DFT results

Crystal, Space group, System, observed, Functional, Remark, Result
FePtNi2, Pmmm, "(110) surface, 8.4 Å film", -, DFT (r2SCAN), -, N(E) within ~0.2 eV of E_F 0.857 states/eV per atom; spin polarisation in the vicinity of the Fermi level -60.27 %; largest local spin magnetic moment μ_spin 3.266 μB
MoP, -, "(11-20) film, about 10 Å thick, with Sb for the outermost P", -, DFT-PBE, -, N(E) within ~0.2 eV of E_F 0.785 states/eV per atom
β-NaFeO2-type GaLiS2 (1 1 0), -, film thickness 10.1 Å, -, DFT-PBEsol, -, ionisation energy 5.2 eV
orthorhombic Al4CuNiPt2, "Amm2, #38", -, -, DFT-PBEsol, -, N(E) within ~0.4 eV of E_F 0.297 states/eV per atom
tetragonal LiBGeO4 (1 0 0), "I-4, #82", film thickness 11.4 Å, -, SevenNet-l3i5 (machine-learned potential), -, E_surf 1.4 J m⁻²
In2GaB3Al2P8, Pm, -, -, PET-MAD-S 1.6 (machine-learned potential), -, longitudinal acoustic velocity (polycrystalline average) 6.950 km/s; polycrystalline shear wave velocity 4.085 km/s; Θ_D (elastic) 514.8 K
triclinic NbTaGeSe, "P1, #1", -, -, DFT-PBE, -, ΔH_f -0.4 eV/atom
layered LiCoO2, R-3m, "(11-20) surface, 7.0 Å film", -, RPBE, -, calculated electronic band gap 0.0 eV
Ba2Sr2HfZr3O12, P4mm, -, -, DFT (LDA), doubtful: it includes the strain energy of another functional's geometry, ΔH_f -3.9 eV/atom
orthorhombic CaI2 (0 0 1), "Pnnm, #58", film thickness 11.4 Å, -, DFT (r2SCAN), -, average nearest-neighbor distance 3.067 Å; z_max − z_min of the slab's atomic positions 9.506 Å; minimum distance between any two atoms 3.013 Å
monoclinic SnIn (0 1 0), "C2/m, #12", film thickness 6.8 Å, -, DFT-PBEsol, -, E_surf 0.4 J m⁻²
trigonal Sn3ZrSe8, "P-3m1, #164", "I_Se center (next to 3 Sn), I doping level: 4.17%", -, r²SCAN+D3(BJ), -, lattice parameter a 7.680 Å; c-axis length 6.352 Å; average nearest-neighbor distance at the 3-coordinate dopant site 3.050 Å; relative variation of the volume per atom 3.147 %
trigonal ordered Cd0.5Hg0.25Zn0.25Te, "P3m1, #156", "neutral Hg_Cd center (site 2 of 2), 32-atom supercell, elemental reference states", -, DFT-PBEsol, -, formation energy 0.5 eV
CaFI, P63/mmc, "(11-20) surface, 11.0 Å film", -, HSE06@PBE, -, calculated electronic band gap 4.7 eV
monoclinic ordered BaZn0.25Cd0.75OSe, "Pm, #6", -, -, DFT (r2SCAN), -, electron effective mass 0.35 m_e
cubic Au, "Im-3m, #229", "In_Au center, 1 out of 32", -, DFT-PBE, doubtful, N(E) within ~0.4 eV of E_F 0.311 states/eV per atom
SnBi2Se2Te2, R3m, -, -, hybrid DFT (HSE06), "doubtful: the step to a band edge, which was taken from another method's bands, may not hold here", calculated electronic band gap 0.0 eV
MnP, -, "film with its surfaces parallel to the (100) planes, ≈10 Å thick, P → B substitution at the outermost P sites", -, DFT-PBEsol, -, average nearest-neighbor distance 2.170 Å; thickness excluding van der Waals radii 8.328 Å; nearest-neighbor distance between a substituted site and the rest of the film 2.053 Å
rhombohedral ordered Sc0.5In0.5N, "R-3m, #166", -, -, DFT (LDA), -, electron effective mass 0.37 m_e
B3 MgO, -, -, "MgO (magnesia, Fm-3m): band gap 7.8 eV", GW (G₀W₀@PBE), -, calculated electronic band gap 5.5 eV
niccolite (NiAs), -, -, -, DFT (r2SCAN), -, N(E) within ~0.4 eV of E_F 0.510 states/eV per atom
ZrTiS4, P-3m1, "neutral S interstitial, 24-atom cell, from the pure elements", -, PBE+D3(BJ), -, formation energy 1.5 eV
wurtzite HgS, P63mc, "(11-20) surface, 10.4 Å film", HgS (phase not stated): ionisation energy 5.9 eV (photoelectric threshold), DFT-PBE, "doubtful: the cells may differ in a second way, such as a distortion that only some of them made, so their differences needn't come from the stated change", ionisation energy 5.4 eV
tetragonal SnCdS2 (1 1 0), "P4/mmm, #123", film thickness 11.1 Å, -, PBE+D3(BJ), -, E_surf 0.4 J m⁻²